DFT results

1. Cr3VTa2 [#166]: r2SCAN bare conduction-electron plasma energy Ep 4.47 eV, smallest principal Drude plasma energy ħω_p 4.33 eV, lowest bulk plasmon energy 11.40 eV, opaque-surface solar absorptance α_sol 39 %, T_vis of a 10 nm film 8 %, width of the photon-energy range with hyperbolic dispersion 0.00 eV
2. Fe3ScGe2 [#194]: r2SCAN total magnetic moment per atom 1.10 μB per atom